Within DFT (PBEsol), a (001) slab of ZrTiO4 (zirconium titanate) in P2/c (10.2 Å slab) is found to have a mean nearest-neighbour distance of 1.928 Å, a film thickness measured between the outermost atomic centers of 8.620 Å and a shortest interatomic distance d_min of 1.793 Å.
The (11-20) surface of PbGe in P3m1 (3.9 Å film) was studied in DFT (PBEsol), where its mean nearest-neighbour distance equals 2.769 Å, its film thickness measured between the outermost atomic centers equals 3.847 Å and its shortest interatomic distance d_min equals 2.619 Å.
Within DFT (PBE), wurtzite zinc sulfide(10-10) (10.0 Å slab) is found to have a mean nearest-neighbour distance of 2.297 Å, a film thickness measured between the outermost atomic centers of 8.114 Å and a shortest interatomic distance d_min of 2.225 Å.
Within r2SCAN meta-GGA, BaSrF4(100) in P4/nmm (4.2 Å slab) is found to have a mean nearest-neighbour distance of 2.453 Å, a film thickness measured between the outermost atomic centers of 2.215 Å and a shortest interatomic distance d_min of 2.368 Å.
Within DFT (PBEsol), ScPdZn(100) in Cmcm (4.3 Å slab) is found to have a mean nearest-neighbour distance of 2.607 Å, a film thickness measured between the outermost atomic centers of 2.046 Å and a shortest interatomic distance d_min of 2.598 Å.
Within r2SCAN meta-GGA, the (100) surface of LaOs2Si2 in I4/mmm (6.3 Å film) is found to have a mean nearest-neighbour distance of 2.543 Å, a film thickness measured between the outermost atomic centers of 4.409 Å and a shortest interatomic distance d_min of 2.340 Å.
CoZn(10-10) in P63/mmc (6.8 Å slab) was studied in DFT (PBE), where its mean nearest-neighbour distance equals 2.453 Å, its film thickness measured between the outermost atomic centers equals 5.084 Å and its shortest interatomic distance d_min equals 2.346 Å.
Within r2SCAN meta-GGA, cubic sodium thioantimonate(001) (7.1 Å slab) is found to have a mean nearest-neighbour distance of 2.545 Å, a film thickness measured between the outermost atomic centers of 6.519 Å and a shortest interatomic distance d_min of 2.332 Å.
Within DFT (PBEsol), the (010) surface of YNbO4 in P2/c (10.8 Å film) is found to have a mean nearest-neighbour distance of 1.931 Å, a film thickness measured between the outermost atomic centers of 10.06 Å and a shortest interatomic distance d_min of 1.836 Å.
HgCdSTe(11-20) in P3m1 (4.4 Å slab) was studied in DFT (PBEsol), where its mean nearest-neighbour distance equals 2.525 Å, its film thickness measured between the outermost atomic centers equals 3.096 Å and its shortest interatomic distance d_min equals 2.440 Å.
Within PBE+D3(BJ), a sheet of MgSn5O6 in Cm (2 layers) is found to have a mean nearest-neighbour distance of 2.131 Å, a separation of the outermost nuclei along the surface normal of 7.097 Å and a mean interlayer spacing ⟨d⟩ of 4.704 Å.
Si3CGe2(100) in Imm2 (7.3 Å slab) was studied in DFT (PBE), where its mean nearest-neighbour distance equals 2.041 Å, its film thickness measured between the outermost atomic centers equals 6.197 Å and its shortest interatomic distance d_min equals 1.804 Å.
Within DFT (PBEsol), GeSiO4(001) in P-421m (16.7 Å slab) is found to have a mean nearest-neighbour distance of 1.797 Å, a film thickness measured between the outermost atomic centers of 15.53 Å and a shortest interatomic distance d_min of 1.747 Å.
Within PBE+D3(BJ), a 2D form of Bi2Te2Se in R-3m (1 layer thick) is found to have a mean nearest-neighbour distance of 3.049 Å, a separation of the outermost nuclei along the surface normal of 7.278 Å and a lattice parameter along the a axis of 4.265 Å.
hcp cobalt(0001) in P63/mmc (15.9 Å slab) was studied in DFT (PBEsol), where its mean nearest-neighbour distance equals 2.411 Å, its film thickness measured between the outermost atomic centers equals 13.84 Å and its shortest interatomic distance d_min equals 2.396 Å.
In2Ga3P5(100) in Imm2 (4.0 Å slab) was studied in DFT (PBE), where its mean nearest-neighbour distance equals 2.358 Å, its film thickness measured between the outermost atomic centers equals 2.534 Å and its shortest interatomic distance d_min equals 2.310 Å.
Within DFT (PBEsol), a (100) slab of WGeSi (ca. 8 Å thick, outermost germanium exchanged for carbon) is found to have a mean nearest-neighbour distance of 2.378 Å, a separation of the outermost nuclei along the surface normal of 6.569 Å and a nearest-neighbour distance from a substitution site to the rest of the slab of 2.051 Å.
Within DFT (PBEsol), SrSbBr(100) in Fdd2 (3.7 Å slab) (remark: doubtful: the cells may differ in a second way, such as a distortion that only some of them made, so their differences needn't come from the stated change) is found to have a mean nearest-neighbour distance of 2.926 Å, a film thickness measured between the outermost atomic centers of 3.590 Å and a shortest interatomic distance d_min of 2.828 Å.
Y2AlSi2(100) in Immm (6.1 Å slab) was studied in DFT (PBEsol), where its mean nearest-neighbour distance equals 2.668 Å, its film thickness measured between the outermost atomic centers equals 4.097 Å and its shortest interatomic distance d_min equals 2.404 Å.
Within DFT (PBE), FeCoNi2(110) in Pmm2 (4.1 Å slab) is found to have a mean nearest-neighbour distance of 2.410 Å, a film thickness measured between the outermost atomic centers of 2.034 Å and a shortest interatomic distance d_min of 2.386 Å.
Within DFT (PBE), TaTi(110) in Pm-3m (9.3 Å slab) is found to have a mean nearest-neighbour distance of 2.724 Å, a film thickness measured between the outermost atomic centers of 7.035 Å and a shortest interatomic distance d_min of 2.719 Å.
Within DFT (PBEsol), RbCd4As3(11-20) in R-3m (4.5 Å slab) is found to have a mean nearest-neighbour distance of 2.706 Å, a film thickness measured between the outermost atomic centers of 3.058 Å and a shortest interatomic distance d_min of 2.549 Å.
wurtzite gallium nitride(10-10) (8.3 Å slab) was studied in DFT (PBEsol), where its mean nearest-neighbour distance equals 1.872 Å, its film thickness measured between the outermost atomic centers equals 6.390 Å and its shortest interatomic distance d_min equals 1.811 Å.
Within DFT (PBEsol), the (001) surface of rock-salt MgS in Fm-3m (10.4 Å film) is found to have a mean nearest-neighbour distance of 2.547 Å, a film thickness measured between the outermost atomic centers of 7.933 Å and a shortest interatomic distance d_min of 2.499 Å.